DFT results

r²SCAN gives Pd2AuZn6 (P-62m) a D(E) averaged from about 0.2 eV below to about 0.2 eV above EF of 0.290 states/eV per atom.
HSE gives RhCo4Ga5 (P4/mmm) a D(E) averaged from about 0.2 eV below to about 0.2 eV above EF of 0.320 states/eV per atom and a largest local spin magnetic moment μ_spin of 1.191 μB.
r2SCAN+SOC gives the (111) surface of Cs2BiF6 (Fm-3m) (21.5 Å thick) (remark: doubtful: the average over energy may be far from the value at the Fermi level itself, and can even change the other way) a D(E) averaged from about 0.2 eV below to about 0.2 eV above EF of 0.547 states/eV per atom.
GGA-PBEsol predicts that the (001) surface of Mg4In4Sn (I4/mmm) (4.4 Å film) has a D(E) averaged from about 0.2 eV below to about 0.2 eV above EF of 0.505 states/eV per atom.
GGA-PBEsol predicts that the (10-11) surface of V4C3 (R-3m) (10.0 Å film) has a D(E) averaged from about 0.2 eV below to about 0.2 eV above EF of 0.574 states/eV per atom.
r2SCAN+D3(BJ) gives a sheet of NbSn2S6 (R-3) (1 layer) a D(E) averaged from about 0.2 eV below to about 0.2 eV above EF of 0.248 states/eV per atom.
PBEsol+SOC predicts that the (100) surface of U2Ni2In (P4/mbm) (11.2 Å thick) (remark: doubtful) has a D(E) averaged from about 0.2 eV below to about 0.2 eV above EF of 2.376 states/eV per atom, a largest local spin magnetic moment μ_spin of 2.149 μB and a largest orbital moment magnitude on any atom of 2.362 μB.
r²SCAN predicts that the (100) surface of Au2Ag3In2 (C2/m) (9.6 Å thick) has a D(E) averaged from about 0.2 eV below to about 0.2 eV above EF of 0.314 states/eV per atom.
r2SCAN+rVV10 gives the (110) surface of La2YNi (P4mm) (4.9 Å film) (remark: doubtful) a D(E) averaged from about 0.2 eV below to about 0.2 eV above EF of 1.050 states/eV per atom.
PBEsol+SOC gives a film, in (001) orientation, of HfNb6Mo2 (≈9-Å-thick layer with the outermost Nb substituted by Ti, indices in the ordered crystal's lattice basis) a D(E) averaged from about 0.2 eV below to about 0.2 eV above EF of 1.017 states/eV per atom.
r2SCAN+D3(BJ)-ATM gives the (100) surface of RbAgInCl6 (C2) (3.5 Å film) a D(E) averaged from about 0.2 eV below to about 0.2 eV above EF of 0.316 states/eV per atom.
HSE predicts that a film, in (001) orientation, of CaRuO3 (roughly 8 Å in thickness, outermost O sites occupied by Se) has a D(E) averaged from about 0.2 eV below to about 0.2 eV above EF of 0.107 states/eV per atom, a spin polarization near EF of -100 % and a largest local spin magnetic moment μ_spin of 1.022 μB.
r2SCAN+SOC predicts that the (110) surface of CaLaZn (I4mm) (10.2 Å film) has a D(E) averaged from about 0.2 eV below to about 0.2 eV above EF of 1.057 states/eV per atom.
HSE predicts that the (11-20) surface of TaNi2P2 (P-3m1) (14.6 Å film) has a D(E) averaged from about 0.2 eV below to about 0.2 eV above EF of 0.351 states/eV per atom.
MS-B86bl predicts that the (10-10) surface of In3PAs2 (P-3m1) (3.4 Å thick) (remark: doubtful) has a D(E) averaged from about 0.2 eV below to about 0.2 eV above EF of 0.433 states/eV per atom.
HSE gives the (110) surface of FeCo2 (C2/m) (13.6 Å thick) a D(E) averaged from about 0.2 eV below to about 0.2 eV above EF of 0.335 states/eV per atom, a spin polarization near EF of -14.33 % and a largest local spin magnetic moment μ_spin of 3.345 μB.
LDA predicts that the (010) surface of Zn2SnAs3 (Cc) (12.2 Å thick) has a D(E) averaged from about 0.2 eV below to about 0.2 eV above EF of 0.449 states/eV per atom.
GGA-PBEsol predicts that a film, in (100) orientation, of CaNiCN (thickness ≈ 9 Å, indices referred to the ordered cell) has a D(E) averaged from about 0.2 eV below to about 0.2 eV above EF of 0.448 states/eV per atom.
GGA-PBEsol gives a film, in (110) orientation, of Pd2AuZn (roughly 9 Å in thickness, outermost Au sites occupied by Mg) a D(E) averaged from about 0.2 eV below to about 0.2 eV above EF of 0.369 states/eV per atom.
GGA-PBEsol predicts that the (110) surface of MnCu2Al Heusler alloy (8.3 Å thick) has a D(E) averaged from about 0.2 eV below to about 0.2 eV above EF of 0.526 states/eV per atom and a largest local spin magnetic moment μ_spin of 3.793 μB.
LDA predicts that the (11-20) surface of Mg4IrPtIn2 (P-6m2) (11.5 Å thick) has a D(E) averaged from about 0.2 eV below to about 0.2 eV above EF of 0.554 states/eV per atom.
HSE predicts that the (110) surface of Rb2LaOsO6 (Fm-3m) (9.0 Å film) has a D(E) averaged from about 0.2 eV below to about 0.2 eV above EF of 0.296 states/eV per atom.
rev-vdW-DF2 gives the (10-11) surface of La2Pd6Sn (P-3m1) (7.7 Å thick) a D(E) averaged from about 0.2 eV below to about 0.2 eV above EF of 0.499 states/eV per atom.
vdW-DF3-opt1 gives the (100) surface of HfCuGe2 (P4/nmm) (7.5 Å thick) a D(E) averaged from about 0.2 eV below to about 0.2 eV above EF of 0.627 states/eV per atom.